Computed values

Ga₂In₄P₃As₃ (Cm), sheared by +1.8% between the [001] and [010] axes by HSE06+D3(BJ) -> calculated smallest direct gap 0.999 eV
Bi₂As₂SeTe₂S₃, ultrathin sheet by r2SCAN+rVV10 (remark: doubtful) -> electron affinity 4.9 eV
Al₇ScN₈ (Pm) by GGA-PBE -> volume 11 Å³ per atom
AlPO4 (I-4) by r²SCAN (remark: doubtful) -> hole mass (harmonic mean over directions) 4.040 m_e
SbAsNb₂O₈ (P1) by PET-OMat-S (machine-learned potential) -> lowest optical phonon at the zone centre (negative if imaginary) 88.61 cm⁻¹
CuMg₂GeO₄ (Cm), -0.75% strain applied along the [001] axis by rev-vdW-DF2 -> lattice constant a 4.274 Å, lattice constant b 4.189 Å, lattice constant c 9.474 Å, density 4.984 g/cm³, mean distance to the nearest neighbour 2.020 Å, shortest distance from Mg to its first shell of neighbours 2.010 Å
Sn₂S₂SeTe (P3m1), -1% strain applied along the [0001] axis by PBE+D3(BJ) -> calculated band gap 0.0 eV
Ti₂SrPbO₆ (P4/mmm) by GGA-PBEsol -> calculated band gap 1.5 eV; vs measured: Pb0.5Sr0.5TiO3 (alloy): optical gap 3.55 eV (film)
HfZrTi2Si2Ge2 (Pm), -3% biaxial strain in the (100) plane, other dimensions held by GGA-PBEsol -> density of states within about 0.4 eV of the Fermi level 0.354 states/eV per atom
NbLuO₄ (P4̄m2) by r²SCAN (remark: without LO-TO splitting) -> highest zone-center phonon 658 cm⁻¹
ZrTa7C8 (I4/mmm) by MACE-MPA-0 (machine-learned potential) -> volume 11 Å³ per atom
SnSi₃O₈ (Pmmm), under biaxial strain of +2% in the (001) plane by GGA-PBEsol (remark: doubtful) -> energy relative to the unstrained cell 15.65 meV/atom
Ac2ZnSn (Fm-3m) by r²SCAN -> lattice constant a 8.034 Å, density 8.175 g/cm³, mean distance to the nearest neighbour 3.479 Å
WMg₂GeO₆ (R3) by GGA-PBE -> volume 11 Å³ per atom
NbTaCs₂O₆ (Fm3̄m) by GGA-PBEsol -> volume 14 Å³ per atom
CrAgO₂ (C2/m), under biaxial strain of -0.75% in the (010) plane by GGA-PBEsol -> largest spin moment on one atom 2.639 μB, energy relative to the unstrained cell 1.587 meV/atom, mean in-plane stress, positive in tension -2.688 GPa
hexagonal Ni2In (P63/mmc), at 1.5 GPa by GGA-PBEsol (remark: doubtful: the average over energy may be far from the value at the Fermi level itself, and can even change the other way) -> density of states within about 0.2 eV of the Fermi level 0.674 states/eV per atom
V₂FeSr₄O₁₀ (I4/mmm) by PBE+U -> largest spin moment on one atom 4.240 μB
La2PtAlPb2 (Imm2) by GGA-PBE -> volume 28 Å³ per atom
GaBAs₂ (R3m), under biaxial strain of -1.5% in the (0001) plane by GGA-PBEsol -> strain normal to the (0001) plane 0.593 %
Cu₃Co₃NbTa (P6̄m2), under biaxial strain of +2.4% in the (112̄0) plane by GGA-PBEsol -> volume 13 Å³ per atom
Al₃PAs₂ (I4̄m2) by PET-OMAD-S (machine-learned potential) -> elastic constant C44 49.10 GPa, Poisson's ratio (Hill average) 0.279, Vickers hardness (empirical estimate) 5.656 GPa, longitudinal speed of sound in a polycrystal 6.093 km/s, transverse speed of sound in a polycrystal 3.376 km/s, elastic Debye temperature 399.3 K
CaC₂-III (C2/m) by r2SCAN+D4 (remark: doubtful: it includes the strain energy of another functional's geometry) -> formation energy -0.2 eV per atom; vs measured: CaC2 (C11, I4/mmm): formation enthalpy -59.8 kJ/mol, or -0.207 eV/atom (298 K)
CoKSe₂ (C2/c) by GGA-PBE (remark: not the ground state; doubtful: it includes the strain energy of another functional's geometry) -> formation energy -0.6 eV per atom